First-principles data

- bixbyite In2O3 (space group Ia-3), interstitial F next to interstitial H, charge +1, spin 1/2, about C1 symmetry, nucleus: In with 6 O at 2.08 to 2.27 Å, 2.27 Å from the atom with the most spin: HSE (remark: the defect's images may have set the spin's place; the isotropic part lacks core polarization) isotropic ¹¹⁵In hyperfine coupling a -181 MHz, axial ¹¹⁵In hyperfine coupling b (A∥ = a + 2b) -5.67 MHz
- IGZO (InGaZnO4) (space group P2/m), Ga-on-Zn antisite adjacent to a vacant Zn site, Ga and Zn ordered in rows, charge 0, spin 1/2, about Cs symmetry, nucleus: In with 6 O at 2.14 to 2.22 Å, 3.98 Å from the atom with the most spin: DD-PBE0 on HSE06 geometries (remark: this charge is never the stable one; the isotropic part lacks core polarization) isotropic ¹¹⁵In hyperfine coupling a -13.1 MHz, axial ¹¹⁵In hyperfine coupling b (A∥ = a + 2b) -0.25 MHz
- diamond cubic Si (space group Fd-3m), In on Si's site next to a vacancy of Si, charge 0, spin 1/2, about C2h symmetry, nucleus: In with 6 Si at 2.85 to 2.87 Å, part of the defect, 2.85 Å from the atom with the most spin: r2SCAN on HSE06 geometries (remark: sensitive to the k-mesh; the isotropic part lacks core polarization; in a test radical the isotropic part was over 25% off the all-electron value) isotropic ¹¹⁵In hyperfine coupling a -312 MHz, axial ¹¹⁵In hyperfine coupling b (A∥ = a + 2b) -3.78 MHz
- zinc-blende InP (space group F-43m), interstitial In, charge +2, spin 1/2, about Td symmetry, nucleus: In with 4 P at 2.54 to 2.64 Å, 5.26 Å from the atom with the most spin, mean of 4 alike: PBEsol on HSE06 geometries (remark: the isotropic part lacks core polarization) isotropic ¹¹⁵In hyperfine coupling a 359 MHz, axial ¹¹⁵In hyperfine coupling b (A∥ = a + 2b) 25.2 MHz